Simulation summary

ωB97M-V/SMD//B3LYP-D4 predicts that transition state no. 3 for Si-N bond cleavage of the silicon nitride cluster model Si(NH₂)₃-NH₂ by aqueous H₃O⁺-assisted acid hydrolysis (2 further explicit waters, etchant at 1 mol/L, associative path; at this point: Si-N breaks) has a WBI of the Si–N bond to the leaving group of 0.13, a central Si atomic charge (IAO) of 1.81 e and a leaving N atom charge (IAO) of -0.84 e.
ωB97M-V/SMD//B3LYP-D4 gives the second intermediate in the aqueous cleavage of the Si-N bond of SiF3-NHBH2 (a cluster model of SiBN) by HF with H3O⁺ (3 further explicit waters, etchant at 1 mol/L, its parts already together, associative path; at this point: adduct) a WBI of the Si–N bond to the leaving group of 0.39, a central Si atomic charge (IAO) of 2.08 e and a leaving N atom charge (IAO) of -0.83 e.
ωB97M-V/SMD//B3LYP-D4 gives the intermediate in the aqueous cleavage of the Si-N bond of Si(CH3)3-NHSiH3 (a cluster model of SiCN) by two HF (3 further explicit waters, etchant at 1 mol/L, its parts already together, associative path; at this point: adduct) a WBI of the Si–N bond to the leaving group of 0.27, a central Si atomic charge (IAO) of 1.52 e, a leaving N atom charge (IAO) of -0.96 e and a bond order (Wiberg) of the new Si–F linkage of 0.42.
ωB97M-V/SMD//B3LYP-D4 predicts that the first transition state in the aqueous cleavage of the Si-N bond of Si(OSiH3)(NH2)2-NHSiH3 (a cluster model of silicon oxynitride) by F⁻ with NH4⁺ (3 further explicit waters, etchant at 1 mol/L, its parts already together, associative path; at this point: Si-F forms) has a WBI of the Si–N bond to the leaving group of 0.76, a central Si atomic charge (IAO) of 1.78 e, a leaving N atom charge (IAO) of -1.19 e and a Wiberg bond order of the Si–F bond being formed of 0.14.
ωB97M-V/SMD//B3LYP-D4 predicts that the second transition state in the aqueous cleavage of the Si-N bond of Si(NH2)2(OH)-NHSiH3 (a cluster model of silicon nitride) by F⁻ (1 further explicit water, etchant at 1 mol/L, associative path; at this point: H transfer) has a WBI of the Si–N bond to the leaving group of 0.43, a central Si atomic charge (IAO) of 1.79 e and a leaving N atom charge (IAO) of -1.04 e.
ωB97M-V/SMD//B3LYP-D4 predicts that the second transition state in the aqueous cleavage of the Si-N bond of Si(NH2)(OH)2-N(SiH3)2 (a cluster model of silicon nitride) by F⁻ with NH4⁺ (3 further explicit waters, etchant at 1 mol/L, its parts already together, associative path; at this point: Si-O forms and H transfer) has a WBI of the Si–N bond to the leaving group of 0.66, a central Si atomic charge (IAO) of 1.84 e, a leaving N atom charge (IAO) of -1.31 e and a Wiberg bond order of the Si–O bond being formed of 0.09.
ωB97M-V/SMD//B3LYP-D4 gives the fourth transition state in the aqueous cleavage of the Si-N bond of SiF3-NHBH2 (a cluster model of SiBN) by water (helped by H3PO4) (3 further explicit waters, etchant at 1 mol/L, associative path; at this point: Si-N breaks) a WBI of the Si–N bond to the leaving group of 0.21, a central Si atomic charge (IAO) of 2.08 e and a leaving N atom charge (IAO) of -0.81 e.
ωB97M-V/SMD//B3LYP-D4 predicts that the fifth transition state in the aqueous cleavage of the Si-N bond of SiF3-NHSiH3 (a cluster model of silicon nitride) by H3PO4 (6 further explicit waters, etchant at 1 mol/L, associative path; at this point: Si-N breaks) has a WBI of the Si–N bond to the leaving group of 0.05, a central Si atomic charge (IAO) of 1.99 e and a leaving N atom charge (IAO) of -1.02 e.
ωB97M-V/SMD//B3LYP-D4 predicts that the second intermediate in the aqueous cleavage of the Si-N bond of Si(NH2)(OH)2-NH2 (a cluster model of silicon nitride) by HF with HCl (3 further explicit waters, etchant at 1 mol/L, its parts already together, associative path; at this point: adduct) has a WBI of the Si–N bond to the leaving group of 0.45, a central Si atomic charge (IAO) of 1.86 e, a leaving N atom charge (IAO) of -0.78 e and a bond order (Wiberg) of the new Si–F linkage of 0.52.
ωB97M-V/SMD//B3LYP-D4 gives the fifth transition state in the aqueous cleavage of the Si-N bond of Si(NH2)3-NHSi(OH)3 (a cluster model of silicon nitride) by HF with H3O⁺ (3 further explicit waters, etchant at 1 mol/L, its parts already together, associative path; at this point: H transfer) a WBI of the Si–N bond to the leaving group of 0.54, a central Si atomic charge (IAO) of 1.79 e and a leaving N atom charge (IAO) of -1.04 e.
ωB97M-V/SMD//B3LYP-D4 predicts that the second intermediate in the aqueous cleavage of the Si-N bond of Si(NH2)(OH)2-NHSiH3 (a cluster model of silicon nitride) by HF with HCl (3 further explicit waters, etchant at 1 mol/L, its parts already together, associative path; at this point: adduct) has a WBI of the Si–N bond to the leaving group of 0.47, a central Si atomic charge (IAO) of 1.89 e, a leaving N atom charge (IAO) of -0.94 e and a bond order (Wiberg) of the new Si–F linkage of 0.56.
ωB97M-V/SMD//B3LYP-D4 gives the first-formed intermediate en route to Si-N bond rupture when H₃PO₄ attacks SiF₃-NHSi(NH₂)₃ (a cluster representing silicon nitride) in water (3 further explicit waters, etchant at 1 mol/L, associative path; at this point: adduct) a WBI of the Si–N bond to the leaving group of 0.72, a central Si atomic charge (IAO) of 1.98 e, a leaving N atom charge (IAO) of -1.18 e and a bond order (Wiberg) of the new Si–O linkage of 0.52.
ωB97M-V/SMD//B3LYP-D4 gives the first transition state in the aqueous cleavage of the Si-N bond of SiF3-NHSiF3 (a cluster model of silicon nitride) by acid hydrolysis with H3O⁺ (3 further explicit waters, etchant at 1 mol/L, associative path; at this point: Si-O forms) a WBI of the Si–N bond to the leaving group of 0.78, a central Si atomic charge (IAO) of 2.04 e, a leaving N atom charge (IAO) of -1.23 e and a Wiberg bond order of the Si–O bond being formed of 0.21.
ωB97M-V/SMD//B3LYP-D4 gives the second transition state in the aqueous cleavage of the Si-N bond of Si(OH)3-NHSiH3 (a cluster model of silicon nitride) by acid hydrolysis with H3O⁺ (4 further explicit waters, etchant at 1 mol/L, associative path; at this point: H transfer) a WBI of the Si–N bond to the leaving group of 0.43, a central Si atomic charge (IAO) of 1.86 e and a leaving N atom charge (IAO) of -0.93 e.
ωB97M-V/SMD//B3LYP-D4 predicts that the second transition state in the aqueous cleavage of the Si-N bond of SiF3-NHSiH3 (a cluster model of silicon nitride) by OH⁻ (2 further explicit waters, etchant at 1 mol/L, associative path; at this point: H transfer) has a WBI of the Si–N bond to the leaving group of 0.50, a central Si atomic charge (IAO) of 1.98 e and a leaving N atom charge (IAO) of -1.05 e.
ωB97M-V/SMD//B3LYP-D4 predicts that the third transition state in the aqueous cleavage of the Si-N bond of SiF3-N(SiH3)2 (a cluster model of silicon nitride) by H3PO4 (1 further explicit water, etchant at 1 mol/L, associative path; at this point: Si-N breaks) has a WBI of the Si–N bond to the leaving group of 0.18, a central Si atomic charge (IAO) of 2.08 e and a leaving N atom charge (IAO) of -1.15 e.